{"formula": "a-InGaZnO (In:Ga:Zn = 2:1:2)", "case": "O atom (bonded to 1 In and 2 Ga; 3.97 Å from the defect) at interstitial H (charge -1; as H on metal; nearest metals In at 1.8 Å, In at 2.0 Å, Zn at 2.4 Å, Zn at 2.7 Å and In at 3.2 Å)", "xc": "HSE06 on r2SCAN geometries", "remark": "such values missed their lab check; a learned potential made the glass; usually not the lowest form at this charge", "¹⁷O C_Q [MHz]": 5.23}
{"formula": "4H-carborundum", "sg": "No. 186", "case": "complex formed by an aluminum substitutional on silicon and a vanadium substitutional on silicon, minimum-energy configuration at every charge state", "xc": "HSE06", "remark": "not checked against measurements", "acceptor ionization energy (0/−1) [eV]": 1.55, "linear pressure coefficient of ε(0/-1) − E_VBM [meV/GPa]": 14, "d[E_C − ε(0/-1)]/dP [meV/GPa]": -11}